Simulation summary

LaMnSiN in P4/nmm, tetragonal, neutral Va_Si, 32-atom supercell, elemental reference states / DFT (r2SCAN) / E_f: 3.09 eV
CuAsO2, 2D form / DFT (r2SCAN) / cell parameter a: 5.164 Å / lattice constant b: 5.998 Å / geometric thickness (center to center of the outermost atoms): 1.549 Å
CrOCl in Pmmn, orthorhombic, 2D form, 2-layer stack / rev-vdW-DF2 / cleaving energy: 0.23 J/m2
Y2InP in R-3m, rhombohedral / DFT (PBEsol) / B_0: 64 GPa
ZrRuAu2 in P4/mmm / AM05 (remark: doubtful) / DOS within ~0.4 eV of E_F: 0.238 states/eV per atom
AlSb, Cl_Sb, 1 in every 16 substituted / r2SCAN+D3(BJ)-ATM / substitution energy: 1.77 eV
CuAl4 in I4/mmm, tetragonal / optB88-vdW / DOS within ~0.4 eV of E_F: 0.310 states/eV per atom
Hf4AlC2Se in P-6m2, hexagonal, neutral Se_C, cell size N_atoms = 32 / DFT (PBEsol) / DOS within ~0.4 eV of E_F: 0.265 states/eV per atom
Cs2SrPb2Se4 in C2/m, monoclinic, (100) facet, 8.3 Å thick / DFT (r2SCAN) / ionization potential: 4.55 eV
Zr2TiS4Se2 in Cm, monoclinic, 2D form, 1 monolayer / PET-OMat-S+D3(BJ) (machine-learned potential) / formation energy: -1.36 eV/atom
CsCl-type USb, As_Sb, 1 in every 16 substituted / PET-OMat-S (machine-learned potential) / substitution energy: -0.52 eV
eulytine (Bi4Si3O12), Hf_Bi, 1 in every 8 substituted / DFT (PBEsol) / substitution energy: -3.25 eV
Ag4Sn in I4/m, (110) surface, 13.8 Å film / DFT (r2SCAN) / γ_surf: 0.96 J/m2
chalcopyrite MgSiP2 in I-42d, tetragonal, Hf_Mg, 1 in every 10 substituted / DFT (PBEsol) (remark: doubtful: the moment doesn't fit the electron count, so bands are partly filled on this k-mesh) / calculated largest energy gap near the Fermi level: 1.159 eV / calculated occupied-unoccupied gap: 0.000 eV [measured: undoped MgSiP2 (chalcopyrite, I-42d): band gap = 2.03 eV (298 K, pseudodirect, E perpendicular to c, photoconductivity)]
Pd3Pb2Se2 in R-3m / DFT (r2SCAN) / DOS within ~0.4 eV of E_F: 0.344 states/eV per atom
IrPd3 in I4/mmm, tetragonal, (100) facet, 7.8 Å thick / DFT (r2SCAN) / work function Φ: 5.23 eV
YAu2 in I4/mmm, tetragonal, (001) facet, 4.5 Å thick / hybrid DFT (HSE06) / DOS within ~0.2 eV of E_F: 0.556 states/eV per atom
KZnSb in P-6m2, hexagonal, In_Zn, 1 in every 8 substituted / HLE16 (remark: doubtful: the moment doesn't fit the electron count, so bands are partly filled on this k-mesh) / total spin moment per cell: 0.556 μ_B / highest spin magnetic moment among all atomic sites: 0.156 μ_B
Ti8Al in I4/mmm, tetragonal, Ta_Ti (next to 2 Al and 10 Ti), 1 in every 24 substituted / r2SCAN+SOC / DOS within ~0.4 eV of E_F: 1.210 states/eV per atom
HfPt9Sn2 in P4/mmm, tetragonal / r2SCAN+rVV10+SOC / DOS within ~0.4 eV of E_F: 0.298 states/eV per atom
K4MgCdSn2 in P-6m2, hexagonal, Rb incorporated on the K sublattice (next to 4 K, 3 Mg and 4 Sn), substitution level 1/16 / HSE12s / calculated occupied-unoccupied gap: 0.000 eV
Y2Pt6Al, (001) film, about 12 Å thick (on the ordered crystal's own axes), with Au for the outermost Pt / MS1 / work function Φ: 4.62 eV
Sr3Ag2Fe2O5S2 in I4/mmm, tetragonal, neutral Va_Fe, cell size N_atoms = 28 / DFT (PBEsol) (remark: not the ground state) / DOS within ~0.4 eV of E_F: 0.260 states/eV per atom / DOS spin polarization near E_F: -42.48 % / total spin moment per cell: 10.18 μ_B / highest spin magnetic moment among all atomic sites: 3.023 μ_B
ScInS2 in R-3m, (11-20) surface, 5.5 Å film / DFT (PBEsol) / ionization potential: 4.30 eV
ordered KAl0.5Ga0.5Se2 in C2, monoclinic / DFT (r2SCAN) / volume per atom: 30.2 Å³ per atom
LiNbO3-type ZnSnO3, Ge_O, 1 in every 24 substituted / hybrid DFT (HSE06) / calculated largest energy gap near the Fermi level: 1.616 eV / calculated occupied-unoccupied gap: 1.103 eV [measured: undoped ZnSnO3 (R3c): band gap = 3.4 eV]
In2GaAs3 in Cmc2_1, orthorhombic, (100) facet, 12.3 Å thick / hybrid DFT (HSE06) / γ_surf: 0.48 J/m2
Au8In in C2/m / DFT (r2SCAN) (remark: without LO-TO splitting) / highest Γ-point phonon frequency: 133 cm^-1
Ba2FeTaO6 in P4/mmm, tetragonal / DFT (PBEsol) (remark: not the ground state) / DOS within ~0.4 eV of E_F: 0.209 states/eV per atom / DOS spin polarization near E_F: -45.85 % / highest spin magnetic moment among all atomic sites: 3.262 μ_B
LaNiAs2 in P4/nmm, tetragonal, (100) facet, 7.9 Å thick / DFT (r2SCAN) / DOS within ~0.2 eV of E_F: 0.723 states/eV per atom
Ti2CSb in R-3m, rhombohedral, (11-20) facet, 9.6 Å thick / SCAN+rVV10 (remark: doubtful: it includes the strain energy of another functional's geometry) / γ_surf: 1.96 J/m2
Ag2CuAsO4 in P1, triclinic, H_O (site 3 of 4), 1 in every 16 substituted / DFT (PBEsol) (remark: doubtful: the moment doesn't fit the electron count, so bands are partly filled on this k-mesh) / total spin moment per cell: 0.860 μ_B / highest spin magnetic moment among all atomic sites: 0.329 μ_B